Simulation summary

Compound; Symmetry; Theory; Bulk modulus B0 [GPa]
ReCoNi₂; No. 59; DFT-r2SCAN; 273
Mg₂IrPt₂Al; No. 99; DFT-r2SCAN; 160
YNi₂; No. 191; DFT-r2SCAN; 112
Cs₂Tl₂Al₃F₁₃; No. 10; r2SCAN+rVV10; 33
Nb₂CrAu₂; No. 139; DFT-r2SCAN; 199
SrRuRhSi₂; No. 119; DFT-r2SCAN; 89
LuScOs₂; No. 225; DFT-r2SCAN; 167
Na₃NbO₄; No. 13; DFT-r2SCAN; 77
KB₃O₅; No. 15; r2SCAN+rVV10; 45
Ni₅Co₄Se₈; No. 216; DFT-PBE; 93
wolframite-type GaTaO₄; No. 13; DFT-PBE; 196
Pd₂O₃; No. 167; DFT-PBE; 179
NaTiF₅; No. 11; r2SCAN+rVV10; 34
Li₂Sc₂CS₂; No. 166; DFT-r2SCAN; 88
MgTi₂Rh₄Pd₅; No. 123; DFT-r2SCAN; 192
CrV2O6; P42/mnm; DFT-PBE; 170
Na₂GeS₃; No. 9; r2SCAN+rVV10; 30
GaPO4; I-4; DFT-r2SCAN; 26
LaIrZn₂; No. 63; DFT-r2SCAN; 77
ZrOs2; P63/mmc; DFT-PBE; 264
Si6C8N3F15; P3; r2SCAN+rVV10; 55
KPt₂Al; No. 194; DFT-r2SCAN; 38
Tl₂PtS₂; No. 55; r2SCAN+rVV10; 51
Ir₂Zn₂In; No. 164; DFT-r2SCAN; 147